crystal & system & functional & remark & mean C 1s BE shift vs. defect-free bulk in the initial-state approximation (3 atoms 2.2 Å from the defect centre, lower-valued of 2 groups at this distance) [eV] & initial-state ΔE$_{B}$(C 1s) w.r.t. perfect crystal (one atom at r = 2.2 Å from defect center, higher-valued of 2 site types at this r) [eV] \\
\hline
4H-carborundum & Si-site Hg (HgSi), 4H host, defect of charge -2 at the Si site having 4 C atoms between 1.89 and 1.90 Å away & DFT (r2SCAN) & such values missed their lab check & -1.57 & -1.49 \\